First-principles data

- cadmium orthogermanate (Fddd, No. 70), temperature: 300: Boltzmann equation in PET-MAD, on a structure that the potential relaxed and DFT didn't average phonon thermal conductivity at 300 K from Boltzmann transport with an ML potential 3.46 W/m-K, mean lattice contribution to the thermal conductivity at 300 K with all elements monoisotopic (Boltzmann equation, machine-learnt potential) 3.48 W/m-K, average phonon linewidth as a percentage of frequency at 300 K from a BTE calculation with a machine learning potential (MLP) 4.0 %, proportion of lattice thermal conductivity due to interband phonon tunnelling at 300 K (Boltzmann transport, machine-learned interatomic potential) 12 %, relative contribution of four-phonon processes to the scattering of heat-carrying modes at 300 K, from the Boltzmann transport equation with a machine-learned potential 9 %, phonon mean free path at 50% cumulative lattice thermal conductivity at 300 K (BTE, machine-learning potential) 27.1 nm